DFT results

r2SCAN+rVV10 predicts that a free-standing ZrO₂ slab (parent phase: tetragonal P42/nmc, orientation: (101), cation layers: 5) (indexed with a = 3.6 Å, b = 3.6 Å, c = 5.2 Å, 4 × (O → NH) per 45 Å² on each surface) (remark: not checked against measurements) has a mean cation–N bond length for N with cation coordination number 4, film interior of 2.19 Å and a film-interior average Bader charge of nitrogen bonded to 4 cations of -1.67 e.
DFT-PBEsol predicts that Co diffusion along the Σ13 (31-40)[0001] symmetric tilt grain boundary in hcp Ru (remark: the same calculation in r2SCAN missed its lab check) has a diffusion activation energy along [0001], including any defect formation of 2.96 eV, a diffusion activation energy along [57̄20], including any defect formation of 3.37 eV, a minimum activation energy over directions, referenced to bulk diffusion of -2.23 eV and a difference between grain-boundary and bulk activation energies plus segregation energy (lowest-barrier direction) of -2.73 eV.
rev-vdW-DF2//r2SCAN+rVV10 predicts that the reaction O-H* + SiH3(NiPr2) → O-SiH3* + HNiPr2 (first ligand exchange) on Si(111), with one OH on each top Si atom (A_cell = 1.15 nm²) (remark: r2SCAN+rVV10 missed its lab check on barriers) has an activation energy from the adsorbed state of 0.28 eV, a barrier height measured from the separated reactants of -0.27 eV, a backward activation energy from the adsorbed product complex of 0.77 eV and an overall ΔE‡ including the desorption step (greatest rise from any state to any that follows it) of 0.32 eV.
rev-vdW-DF2 gives the reaction Ni(EtCp)2(g) + 28 H2O(g) → Ni(s) + 14 CO2(g) + 37 H2(g) (remark: this method missed its lab check, putting depositions too far uphill) a ΔE_rxn (electronic) of 12.64 eV, a reaction free energy ΔG(T = 200 °C, p_i = 1 bar for each gas) of -4.90 eV, a reaction free energy ΔG(T = 300 °C, p_i = 1 bar for each gas) of -7.19 eV and a reaction free energy ΔG(T = 400 °C, p_i = 1 bar for each gas) of -9.58 eV.
r2SCAN on r2SCAN+rVV10 geometries gives a Cl atom (bonded to W, and to Ir of the surface; Cl-W 2.58 Å, Cl-surface Ir 2.40 Å) of intact adsorbed WOCl4 on Ir(111), with a quarter layer of O in fcc hollows (2×2) (coverage 0.98 per nm²) (remark: partly dissociated, with a bond stretched by over 18%; at best metastable, as a reacted form is lower; a bond of the surface opens) a Bader atomic charge q(Cl) in the electronic ground state of -0.45 e, a Bader charge on Cl in the core-hole state, including the charge of the hole of 0.02 e and an adsorbate Bader electron gain in the core-hole state (overstates charge transfer) of 0.60.
HSE06 on r2SCAN+rVV10 geometries gives antipolar orthorhombic (Pbca) Hf₀.₂₅Zr₀.₇₅O₂ doped with 6.25 cat.% La, charge-compensated by oxygen vacancies on 1.56% of the O sites (fully relaxed Zr₂₃Hf₇La₂O₆₃ supercell, one special quasi-random structure) (remark: not checked against measurements) a calculated band gap (counting any defect levels) of 5.11 eV.
rev-vdW-DF2 gives Ni/Si-terminated NiSi(010) with one Ni atom 1.6 Å below the surface replaced by Ga (unit cell with b < a < c) (remark: metastable, as a structure with a displaced host atom lies lower) a h_Ga above the clean-surface top atomic plane of -1.29 Å, a Ga displacement from the ideal lattice site of 0.36 Å, a Ga–Ni NN distance of 2.47 Å, a Ga–Si NN distance of 2.48 Å, an atoms-in-molecules (AIM) charge of gallium of 0.17 e and a largest shift in a host atom's position of 0.50 Å.
r2SCAN+rVV10 gives the band of the bend of OH bonded to Si (mixed with the Si-O stretch of OH bonded to Si; motion of the slab's own bonds; the higher in wavenumber of 2 such; one mode per cell) at the reacting site before the step O-SiMe3* + AlMe2(OiPr) → O-AlMe(OiPr)* + SiMe4 (earlier: SiMe3(NMe2) binds at O-H and loses NMe2 as HNMe2) on OH-terminated α-cristobalite SiO₂(101) with 4.9 single Si-OH groups per nm² (1.6 nm² per periodic cell) (remark: not checked against measurements) a per-cell infrared absorption intensity for light polarized normal to the surface of 0.2 km/mol.
DFT (r2SCAN) gives Rhᵢ diffusion in titanium disilicide (Cmcm) (setting with a shortest and b longest) a rhodium Bader net charge in the minimum-energy state of -2.80 e, a Rh magnetic moment in the lowest-energy configuration of 0 μB, a relaxation volume in the lowest-energy state of 24.1 Å3, a shortest Rh–Si interatomic distance in the most stable configuration of 2.20 Å and a shortest Rh–Ti interatomic distance in the most stable configuration of 2.80 Å.
DFT (r2SCAN) gives an O atom (bonded to 3 Ga; to 2 Ga and 1 Zn without the defect; 1.69 Å from the defect) at an O vacancy (charge +2; the missing O was bonded to 2 Ga and 1 Zn; nearest metals Ga at 1.9 Å, Ga at 2.0 Å, Zn at 2.0 Å, Zn at 3.2 Å and Ga at 3.3 Å) in non-crystalline Ga-Zn oxide of metal composition Ga:Zn = 2:1 (remark: such values missed their lab check; a learned potential made the glass; includes a lasting rearrangement of the glass) a C_Q (e²qQ/h) of ¹⁷O of 4.61 MHz and a quadrupole asymmetry parameter η of 0.30.
r2SCAN+rVV10 gives the etch step *AlCl2 + HCl(g) → *AlCl2-Cl + H (on 1 O) (HCl splitting its H-Cl bond; once the site has reacted with 2 HCl) on bare amorphous Al2O3 (at a site with one Al that starts bonded to O at 1.84, O at 1.87, O at 1.90, Cl at 2.12 and Cl at 2.39 Å, 1.11 nm² cell) (remark: one patch of a glass that a learned potential made) an E_HOMO (slab, before reaction, vs. vacuum) of -7.62 eV, a LUMO level of the slab before the etch step (E_vac = 0) of -3.87 eV and a transition-state shift in the cell's outward dipole moment, referenced to the surface before the step of -0.18 e Å.
r2SCAN+rVV10 gives a free-standing Hf₀.₅Zr₀.₅O₂ slab (parent phase: tetragonal P42/nmc, orientation: (001), cation layers: 4) (indexed using lattice parameters 3.6, 3.6 and 5.2 Å, alternating planes of hafnium and zirconium, uptake of 2 H₂O per 26 Å² cell on each face) (remark: not checked against measurements; it may have no barrier to the lower form; only metastable) a ΔE above the lowest-energy configuration found for the same film of 92 meV per cation.
r2SCAN+rVV10 on rev-vdW-DF2 geometries predicts that an ordered monolayer of the amine C18H39N (R-NH2 → RNH2*, R = octadecyl) on clean Pd(111) (3.81 molecules/nm², 1 per cell) (remark: not checked against measurements; r2SCAN+rVV10's magnetism here may be an artefact) has a reaction energy per molecule relative to the uncoated surface and gas-phase molecules (negative = favorable) of -2.63 eV and a work function of the bare surface of 5.35 eV.
DFT-PBEsol gives the Sr₄Zr₃O₁₀ member of the Ruddlesden-Popper homologous series (film orientation: (001), biaxial strain: 0%, SG: P21/c) (remark: not checked against measurements; the Ruddlesden-Popper cell can't hold tilts that may lower it) a calculated band gap of 3.75 eV.
LAK with a full core hole on r2SCAN geometries predicts that an O atom (neighbours In at 2.07 Å (which has 5 O), In at 2.12 Å (5 O), In at 2.18 Å (6 O), In at 2.22 Å (6 O)) in amorphous In-Ga-Zn oxide (In:Ga:Zn = 10:1:1) (defect-free, quenched sample 6, 1 eV broadening, energy scale calibrated to ZnO's measured peak) (remark: such values missed their lab check; a learned potential made the glass) has a photon energy at which the O K-edge absorption cross section first reaches 0.25 Mb of 531.91 eV, an intensity-weighted mean energy of the O K-edge absorption (528–548 eV) of 538.48 eV, a X-ray absorption peak energy E_p (O K edge, 1st of 3 peaks) of 533.5 eV, a hν at the 2nd of 3 O K-edge absorption maxima of 536.4 eV and an E_peak (O K-edge absorption, peak 3 of 3) of 539.3 eV.
DFT (r2SCAN) predicts that ruthenium at the coincidence interface joining Ir(111) to bcc Ta(110) (Γ = 1/0.77 atoms/nm², 6:5 interface supercell, twisted by 19.5°, Ta lattice strained 0.8% and -1.3%) (remark: not checked against measurements; an idealized interface, with no sites tried inside the Ta; the conductor would break within itself first) has a free-surface segregation energy E_seg (substitutional site in bulk Ir → Ta fracture surface, negative if bound) of -0.09 eV.